Calculated properties

As measured, KCN (Fm-3m) has a formation enthalpy of -113 kJ/mol (298 K). Within r2SCAN, KCN [C2/m, No. 12] is found to have a ΔE$_{f}$ of -0.34 eV/atom.

NaCoH$_{4}$ [Imma, No. 74] was studied in r2SCAN, where its total releasable H$_{2}$ content by weight equals 4.69 %.

MnSc$_{2}$AlO$_{6}$ [P$\bar{6}$m2, No. 187] was studied in r2SCAN+U, where its spin-spiral stabilization energy relative to the most stable collinear configuration equals 9.5 meV per magnetic atom, its spin-spiral rotation angle per unit length equals 744 ° per nm, its real-space periodicity of the spiral magnetic order equals 5 Å and its spin-spiral turn angle between the closest neighbors that turn, measured from collinear alignment equals 60 deg.

Within r2SCAN, Zr$_{4}$C$_{3}$ [C2/c, No. 15] is found to have a mean atomic volume of 15.0 Å³ per atom.